According to HSE06, the (2-1-15) surface of InGeS3 [P-31m] (ending in 0.5 S (out of InGeS3) over Ge0.5S1.5 (out of InGeS3), InGe0.5S1.5 (out of InGeS3), InGeS2.5 (out of InGeS3) and InGeS3, from the bulk band edges) has an electron affinity of 5.32 eV.
At the HSE06 level, a F-on-O substitution in monoclinic neodymium iodate [P2$_{1}$/c] (site 4e at 0.13 0.6 0.49) (remark: 4f levels left out) shows a transition level above valence band (+1/-1) of 2.64 eV and a transition level below conduction band (+1/-1) of 2.26 eV.
At the r2SCAN with HSE06 band edges level, a Mg-on-Lu substitution in tetragonal lutetium tantalate [I4$_{1}$/a] (in the growth that favours it most) shows a formation energy with Fermi level in mid gap of 0.37 eV.
According to r2SCAN, a Be-on-Al substitution paired with a Te-on-As substitution in aluminum arsenide has a binding energy (positive if they attract) (Be_Al(-1) + Te_As(+1) → Be_Al–Te_As(0)) of 0.64 eV.
According to r2SCAN+rVV10, orthorhombic tungsten dichloride dioxide [Pmc2$_{1}$] has a layer ionisation energy of 8.39 eV, a layer electron affinity of 5.86 eV, a layer thickness between outermost nuclei of 4.53 Å, a layer strain when freed of 0.0 %, a layer spacing in the crystal of 7.98 Å and a shortest contact between layers of 3.45 Å.
At the r2SCAN level, a (10-1) slab of monoclinic niobium diantimonide [C2/m] (top layer Sb, then Sb and Nb) shows an outer atoms move out from slab middle (Sb) of -0.11 Å.
At the r2SCAN with HSE06 band edges level, a H interstitial defect in monoclinic ordered In$_{0.5}$Ga$_{1.5}$O$_{3}$ [Cm] (in the growth that favours it most) (remark: The perfect crystal gains by a distortion that a defect or a carrier set off in another calculation, so it is probably unstable at 0 K, and these numbers are for the undistorted form) shows a formation energy with Fermi level at valence band top (charge +1) of -2.15 eV and a formation energy with Fermi level at valence band top (charge 0) of 1.18 eV.
According to DD-RSH-CAM, a S-on-F substitution in tetragonal potassium bismuth fluoride (KBi$_{4}$F$_{13}$) [I-4] (site 8g at 0.12 0.77 0.28) (remark: further charges may be stable) has a transition level above valence band (+3/-1) of 4.25 eV and a transition level below conduction band (+3/-1) of 4.39 eV.